Calculated properties

Calculations on a surface As atom (bonded to 2 Ga and As; 0.2 Å below the adsorbate-free surface's top heavy atom) beside reacted SiMe3(NMe2) (turned into C5H16NSi (with H from the slab, with no bond to the surface)) on GaAs(100)-(2×2), ending in As dimers with one H each (coverage 0.78 per nm²) with r²SCAN ΔSCF on r²SCAN+rVV10 geometries (remark: its lab check passed, but had no case like this; other products may be lower) yield a core-level As 3d5/2 binding-energy shift (relative to the substrate's own line) of -0.22 eV, an initial-state part of the As 3d5/2 shift (relative to the substrate's own line) of -0.27 eV and a final-state (screening) part of the As 3d5/2 shift (relative to the substrate's own line) of 0.05 eV.